Computed values

Within r²SCAN+rVV10, MgSc2O (R3m, #160) is found to have a density of states within about 0.2 eV of the Fermi energy of 0.728 states/eV per atom and a ⟨v_F⟩ of 2.875 10⁵ m/s.
InB3Sb2As2 (Amm2) was studied in LDA, where its density of states within about 0.2 eV of the Fermi energy equals 0.186 states/eV per atom.
Within PBEsol+SOC, AgSbSn (I4mm, #107) is found to have a density of states within about 0.2 eV of the Fermi energy of 0.475 states/eV per atom.
Within LDA, Ba2Ni2In (R-3m, #166) (at 2 GPa) is found to have a density of states within about 0.2 eV of the Fermi energy of 0.777 states/eV per atom.
Within PBEsol, RaN2 (C2/c) is found to have a density of states within about 0.2 eV of the Fermi energy of 0.508 states/eV per atom.
NbW (P4/nmm, #129) was studied in PBEsol, where its density of states within about 0.2 eV of the Fermi energy equals 0.568 states/eV per atom, its ⟨v_F⟩ equals 7.573 10⁵ m/s, its modulus of rigidity (Hill average) equals 98.25 GPa, its Hill-averaged Young's modulus equals 260.4 GPa, its elastic stiffness c11 equals 419.4 GPa and its elastic stiffness c12 equals 169.4 GPa.
Within r²SCAN, CrCo5 (P-62m, #189) (remark: doubtful) is found to have a density of states within about 0.2 eV of the Fermi energy of 0.831 states/eV per atom, a spin polarisation near the Fermi level of -48.63 % and a largest atomic spin magnetic moment of 2.954 Bohr magnetons.
YHf2B6 (P6/mmm, #191) was studied in r²SCAN+D3(BJ)-ATM, where its density of states within about 0.2 eV of the Fermi energy equals 0.154 states/eV per atom.
Within PBEsol, HfZrTi2N4 (Pmm2) is found to have a density of states within about 0.2 eV of the Fermi energy of 0.271 states/eV per atom, a modulus of rigidity (Hill average) of 155.0 GPa, a Hill-averaged Young's modulus of 391.7 GPa, a ν_VRH of 0.263, a longitudinal sound speed in the polycrystalline material of 7.600 km/s and a polycrystalline transverse sound velocity of 4.308 km/s.
Within r²SCAN-L, TiRhGe (P-62m, #189) is found to have a density of states within about 0.2 eV of the Fermi energy of 0.948 states/eV per atom.
Within HSE06, Cr2Mn (Cmcm, #63) (+1.6% (010) biaxial strain, out-of-plane dimension fixed) is found to have a density of states within about 0.2 eV of the Fermi energy of 0.694 states/eV per atom, an energy relative to the unstrained structure of 11.72 meV per atom and a direction-averaged in-plane stress σ_ip (positive for tension) of 10.38 GPa.
NbAsS (Immm) (-1.5% uniaxial strain along [001]) was studied in r²SCAN, where its density of states within about 0.2 eV of the Fermi energy equals 0.766 states/eV per atom, its energy relative to the unstrained structure equals 1.636 meV per atom and its uniaxial stress (tension positive) equals -2.033 GPa.
Within r²SCAN, HfNbSi2C4 (P3m1, #156) (-1.5% biaxial strain parallel to (0001)) is found to have a density of states within about 0.2 eV of the Fermi energy of 0.371 states/eV per atom, an energy relative to the unstrained structure of 6.619 meV per atom and a direction-averaged in-plane stress σ_ip (positive for tension) of -5.692 GPa.
Within MS2, ScLiGa2 (R-3m, #166) is found to have a density of states within about 0.2 eV of the Fermi energy of 0.345 states/eV per atom and a ⟨v_F⟩ of 5.535 10⁵ m/s.
Within optB88-vdW, Ag2AsS3 (Imm2, #44) (remark: doubtful: the average over energy may be far from the value at the Fermi level itself, and can even change the other way) is found to have a density of states within about 0.2 eV of the Fermi energy of 0.551 states/eV per atom.
MoAgNi2 (Pmm2, #25) was studied in mTASK, where its density of states within about 0.2 eV of the Fermi energy equals 0.965 states/eV per atom and its ⟨v_F⟩ equals 2.834 10⁵ m/s.
Within rVV10, Zr3S4Te2 (P-3m1, #164) is found to have a density of states within about 0.2 eV of the Fermi energy of 0.277 states/eV per atom, a modulus of rigidity (Hill average) of 19.50 GPa, a Hill-averaged Young's modulus of 49.02 GPa, an elastic stiffness c11 of 95.49 GPa, an elastic stiffness c12 of 22.03 GPa and an elastic stiffness c13 of 13.20 GPa.
TiTaW2Mo4 (R-3m) was studied in PBEsol, where its density of states within about 0.2 eV of the Fermi energy equals 0.589 states/eV per atom, its modulus of rigidity (Hill average) equals 104.6 GPa, its Hill-averaged Young's modulus equals 276.9 GPa, its elastic stiffness c11 equals 394.2 GPa, its elastic stiffness c12 equals 186.8 GPa and its elastic stiffness c13 equals 202.1 GPa.
Ti2InN (R3m, #160) was studied in LAK, where its density of states within about 0.2 eV of the Fermi energy equals 0.526 states/eV per atom and its ⟨v_F⟩ equals 3.144 10⁵ m/s.
Within HSE06, NbCo2Cu (Fm-3m, #225) (+0.75% biaxial strain parallel to (001)) is found to have a density of states within about 0.2 eV of the Fermi energy of 0.168 states/eV per atom, a ⟨v_F⟩ of 3.778 10⁵ m/s, an energy relative to the unstrained structure of 1.085 meV per atom and a direction-averaged in-plane stress σ_ip (positive for tension) of 1.850 GPa.
Ge2N2O (I4/mmm, #139) was studied in r²SCAN, where its density of states within about 0.2 eV of the Fermi energy equals 0.080 states/eV per atom.
TaNb3AsN3 (Pmm2, #25) was studied in rev-vdW-DF2, where its density of states within about 0.2 eV of the Fermi energy equals 0.444 states/eV per atom.
Mn4BC (I422) was studied in HISS, where its density of states within about 0.2 eV of the Fermi energy equals 0.542 states/eV per atom.
Sc2As (P4/nmm, #129) was studied in LDA (VWN), where its density of states within about 0.2 eV of the Fermi energy equals 0.804 states/eV per atom.